First-principles data

Crystal & System & Functional & Largest chlorine–molybdenum–phosphorus bond angle [degrees] \\
\hline
gaseous MoCl4(PMe3)⁻ & quartet, anion of: tetrachloro(trimethylphosphine)molybdenum & ωB97X-D3(BJ) & 97 \\